crystal & symmetry & case & theory & remark & result \\
\hline
ordered Hf$_{0.5}$Zr$_{0.5}$O$_{2}$ & #7 & Ti substituting for Hf, polar orthorhombic phase, Hf and Zr in alternate (001) planes, charge +2, spin 1, about C1 symmetry, nucleus: O with 1 Ti at 2.08 Å, 1 Hf at 2.14 Å, 1 O at 2.24 Å and 1 Zr at 2.34 Å, 2.59 Å from the atom with the most spin & r²SCAN on HSE06 geometries & a lower, rearranged state exists; in a test radical the isotropic part was over 25% off the all-electron value & ¹⁷O isotropic hyperfine coupling constant -44.9 MHz; ¹⁷O anisotropic HFCC A$_{aniso}$ (A∥ = A$_{iso}$ + 2A_aniso) -35.8 MHz \\
substitutional fluorine impurity (F_O) in an amorphous oxide of In and Zn in the atomic ratio 2:1 & - & Fermi energy set to the CBM, with respect to ½F$_{2}$ and ½O$_{2}$ & DD-PBE0 & a learned potential made the glass; not checked against measurements; some sites trap no further electrons & site-to-site standard deviation of the formation energy in charge state +1 0.29 eV \\